[DFT (PBEsol)] tetragonal FeNi (space group P4/mmm, tetragonal), (1 1 0) face, film 6.9 angstroms in thickness: average nearest-neighbor distance ⟨dNN⟩ = 2.401 Å, geometric slab thickness excluding atomic radii = 5.203 Å, minimum nearest-neighbour distance = 2.380 Å
[DFT-LDA] cubic Hf3N4Ti (space group Pm-3m, cubic): D(E) averaged from about 0.4 eV below to about 0.4 eV above EF = 0.361 states/eV per atom, G_Hill = 185.2 GPa, Young's modulus (Voigt–Reuss–Hill average) = 461.3 GPa, E_mix (ref. TiN and HfN, both Fm-3m) = 25.52 meV/atom, νH = 0.246, speed of sound (longitudinal, polycrystalline) = 6.662 km s⁻¹
[PET-OMAD-S (machine-learned potential)] tetragonal Si5Sn3 (space group I-42m, tetragonal): volume = 19.6 Å3/atom
[DFT (PBEsol)] monoclinic Cd2ClP3 (space group C2/c, monoclinic): mean bond length at the Cl site for 4-fold coordination = 3.017 Å